The metal atom (of those within 4 Å) whose 1s level changes most at an O vacancy (charge +2) in low-density non-crystalline InGaZnO4 (mass density 5.53 g/cm³) was studied in r2SCAN ΔSCF (remark: not checked against measurements; a learned potential made the glass; without the cell's charged background, about 0.2 eV higher per unit of positive charge; some sites include a lasting rearrangement of the glass), where its mean Zn 2p core-level binding-energy shift over the 3 sites bonded to 4 O (relative to the Zn mean in the defect-free film) equals 0.33 eV. A Zn atom (neighbours O at 1.97, 1.97 and 2.03 Å; H at 1.61 Å; nearest metal Zn at 2.76 Å; 1.61 Å from the defect) at interstitial H (charge -1; as H on metal; nearest metals Zn at 1.6 Å, Zn at 1.7 Å, Ga at 3.3 Å, Zn at 3.4 Å and Zn at 3.5 Å) in amorphous Ga-Zn-O with Ga:Zn = 1:5 was studied in HSE06 ΔSCF on r2SCAN geometries (remark: not checked against measurements; a learned potential made the glass; usually not the lowest form at this charge; includes a lasting rearrangement of the glass; without the cell's charged background, about 0.2 eV higher per unit of positive charge), where its Zn 2p core-level binding energy shift relative to the Zn average in the defect-free film equals 0.09 eV. A Zn atom (neighbours O at 1.87, 1.90, 2.02 and 2.23 Å; nearest metal Zn at 2.86 Å; 2.55 Å from the defect) at an O vacancy (charge +2; the missing O was bonded to 1 In and 3 Zn; nearest metals Zn at 1.8 Å, In at 2.5 Å, Zn at 2.5 Å, Zn at 2.6 Å and In at 3.3 Å) in amorphous In-Zn oxide (In:Zn = 1:2) was studied in LAK ΔSCF on r2SCAN geometries (remark: not checked against measurements; a learned potential made the glass; includes a lasting rearrangement of the glass; without the cell's charged background, about 0.2 eV higher per unit of positive charge), where its Zn 2p core-level binding energy shift relative to the Zn average in the defect-free film equals 0.38 eV. A Zn atom (with a share of the trapped electrons; neighbours O at 1.98, 2.06 and 2.15 Å; nearest metal Zn at 2.44 Å; 1.75 Å from the defect) at an O vacancy with one H 3.7 Å away (charge -1; as H on metal; the missing O was bonded to 4 Zn; the metals nearest to the vacant site are Zn at 1.3 Å, Zn at 1.7 Å, Zn at 1.7 Å, Zn at 2.8 Å and In at 3.3 Å) in amorphous In-Zn-O with In:Zn = 1:3 was studied in HSE06 ΔSCF on r2SCAN geometries (remark: not checked against measurements; a learned potential made the glass; it may ionize in a larger cell; metals trap two of the electrons, and in HSE06 such forms are almost never as stable as charge +1; includes a lasting rearrangement of the glass; without the cell's charged background, about 0.2 eV higher per unit of positive charge), where its Zn 2p core-level binding energy shift relative to the Zn average in the defect-free film equals -0.41 eV. Within PBEsol ΔSCF on HSE06 geometries, a Zn atom (bonded to 3 O at 1.81 to 1.94 Å; 2.4 Å from the defect's centre; 1.7 Å into the amorphous In3GaZn2O8 from the interface) at an O vacancy (charge +2; 0.1 Å into the amorphous HfO2 from the interface) in a stack of a-HfO2 on a-In3GaZn2O8 (remark: atoms' shifts narrowly missed their lab check; one small model of the interface; includes a wider rearrangement of the stack; atoms move off their sites) is found to have a Zn 2p chemical shift relative to the same atom in the absence of the defect of 1.17 eV, an initial-state contribution to the Zn 2p core-level shift relative to the same atom without the defect of 1.27 eV and a final-state contribution to the Zn 2p core-level shift relative to the same atom without the defect of -0.10 eV. Within HSE06 ΔSCF on r2SCAN geometries, a Zn atom (neighbours O at 1.93, 2.01 and 2.09 Å; H at 1.63 Å; nearest metal In at 3.14 Å; 1.63 Å from the defect) at an O vacancy holding one H (charge -1; as H on metal; the missing O was bonded to 4 Zn; nearest metals Zn at 1.6 Å, Zn at 1.8 Å, Zn at 1.8 Å, Zn at 2.3 Å and Zn at 3.1 Å) in amorphous 1:3:6 indium-gallium-zinc oxide (remark: not checked against measurements; a learned potential made the glass; metals trap two of the electrons, and in HSE06 such forms are almost never as stable as charge +1; without the cell's charged background, about 0.2 eV higher per unit of positive charge) is found to have a Zn 2p core-level binding energy shift relative to the Zn average in the defect-free film of -0.10 eV. Within r2SCAN ΔSCF, a Zn atom (with a share of the trapped electrons; neighbours O at 1.96, 1.98 and 2.07 Å; nearest metal In at 2.62 Å; 3.88 Å from the defect) at interstitial H (charge -1; as a hydroxyl; nearest metals Zn at 2.5 Å, In at 2.6 Å, In at 2.6 Å, Zn at 2.7 Å and In at 2.9 Å) in amorphous In-Zn oxide (In:Zn = 2:1) (remark: not checked against measurements; a learned potential made the glass; it may ionize in a larger cell; metals trap two of the electrons, and in HSE06 such forms are almost never as stable as charge +1; includes a lasting rearrangement of the glass; without the cell's charged background, about 0.2 eV higher per unit of positive charge) is found to have a Zn 2p core-level binding energy shift relative to the Zn average in the defect-free film of -0.16 eV.